| Formula | Space group | Case | Functional | Remark | Result |
|---|---|---|---|---|---|
| Ta7Se12 | C2/m | bromine substituting for selenium (site 2 of 4), 1 in every 24 substituted | MGGAC | - | density of states within about 0.4 eV of the Fermi level 0.447 states/eV per atom |
| CoNi3Ge4 | Pm | neutral germanium vacancy (site 3 of 4), cell size N_atoms = 32 | DFT-LDA | - | density of states within about 0.4 eV of the Fermi level 0.469 states/eV per atom |
| Nb2V3Rh | P6_3/mmc | - | BEEF-vdW | - | density of states within about 0.4 eV of the Fermi level 1.122 states/eV per atom |
| RuN2 | Pnnm | - | optPBE-vdW | - | density of states within about 0.4 eV of the Fermi level 0.538 states/eV per atom |
| ordered Cs2.5K0.5Bi | P-6m2 | neutral potassium vacancy, cell size N_atoms = 32 | DFT (PBEsol) | - | density of states within about 0.4 eV of the Fermi level 0.935 states/eV per atom |
| La6IrCoPt2 | R3 | strontium substituting for lanthanum (site 2 of 2), 1 in every 24 substituted | HSE06 hybrid DFT | - | density of states within about 0.4 eV of the Fermi level 0.603 states/eV per atom |
| V2Te3 | R-3c | neutral vanadium interstitial, cell size N_atoms = 30 | r2SCAN meta-GGA | - | density of states within about 0.4 eV of the Fermi level 0.692 states/eV per atom; spin polarisation near the Fermi level 4.30 %; net spin moment of the cell 2.157 μB; largest spin moment on one atom 2.430 μB |
| Nb7Mo | I4/mmm | - | r²SCAN+SOC | - | density of states within about 0.4 eV of the Fermi level 1.245 states/eV per atom |
| Ta3W2Fe | P4/mmm | copper substituting for iron, 1 in every 4 substituted | r²SCAN+rVV10 | - | density of states within about 0.4 eV of the Fermi level 0.717 states/eV per atom; spin polarisation near the Fermi level 13.59 %; net spin moment of the cell 2.061 μB; largest spin moment on one atom 1.753 μB |
| HfLi2Au2Hg | Cm | - | AM05 | - | density of states within about 0.4 eV of the Fermi level 0.367 states/eV per atom |
| MnIr4Ga3 | I4/mmm | neutral Ga-on-Mn antisite, 32-atom cell | r2SCAN meta-GGA | - | density of states within about 0.4 eV of the Fermi level 0.206 states/eV per atom; spin polarisation near the Fermi level 38.40 %; net spin moment of the cell 14.16 μB; largest spin moment on one atom 4.011 μB |
| L12-ordered Fe3Pt | - | ruthenium substituting for platinum, 1 in every 8 substituted | DFT (PBEsol) | - | density of states within about 0.4 eV of the Fermi level 1.362 states/eV per atom; spin polarisation near the Fermi level -11.64 %; largest spin moment on one atom 2.564 μB |
| Y2Cu4AlGe3 | P-4m2 | - | DFT-LDA | - | density of states within about 0.4 eV of the Fermi level 0.334 states/eV per atom |
| Y4MnGe8 | Pmm2 | neutral yttrium vacancy (site 3 of 4), cell size N_atoms = 26 | r2SCAN meta-GGA | - | density of states within about 0.4 eV of the Fermi level 0.439 states/eV per atom; spin polarisation near the Fermi level -16.42 %; net spin moment of the cell 7.369 μB; largest spin moment on one atom 3.462 μB |
| Pd12Ag3Cu | P4/mmm | neutral silver vacancy (site 1 of 2), cell size N_atoms = 32 | N12 | - | density of states within about 0.4 eV of the Fermi level 1.016 states/eV per atom |
| In2GaSb3 | C2/m | - | v2-sregTM | - | density of states within about 0.4 eV of the Fermi level 0.358 states/eV per atom |
| Ta2WSe4Te2 | P3m1 | phosphorus substituting for tellurium (site 1 of 2), 1 in every 8 substituted | r²SCAN+rVV10 | doubtful: the cells may differ in a second way, such as a distortion that only some of them made, so their differences needn't come from the stated change | density of states within about 0.4 eV of the Fermi level 0.487 states/eV per atom |
| Ga2Al2N3P | R3m | germanium substituting for aluminum (3-fold site), 1 in every 8 substituted | HSE12s | - | density of states within about 0.4 eV of the Fermi level 0.099 states/eV per atom |
| Mg4Au2Sn | R-3m | neutral tin vacancy, cell size N_atoms = 28 | r²SCAN+SOC | - | density of states within about 0.4 eV of the Fermi level 0.337 states/eV per atom |
| Mg12Sc | I4/mmm | zinc substituting for magnesium (10-fold site), 2.08% Zn-doped | DFT (PBEsol) | - | density of states within about 0.4 eV of the Fermi level 0.479 states/eV per atom |
| Hf2Ta2C3N | Pmmm | neutral carbon interstitial, cell size N_atoms = 32 | DFT (PBEsol) | - | density of states within about 0.4 eV of the Fermi level 0.239 states/eV per atom |
| Ba3FeNb2O9 | P-3m1 | - | r²SCAN+rVV10 | - | density of states within about 0.4 eV of the Fermi level 0.133 states/eV per atom; spin polarisation near the Fermi level -97.99 %; largest spin moment on one atom 3.713 μB |
| Pt9CuZn2 | P4/mmm | - | vdW-DF2 | - | density of states within about 0.4 eV of the Fermi level 0.772 states/eV per atom |
| Nb4N5 | I4/m | sodium substituting for niobium, 25% Na-doped | r²SCAN+rVV10 | - | density of states within about 0.4 eV of the Fermi level 0.163 states/eV per atom |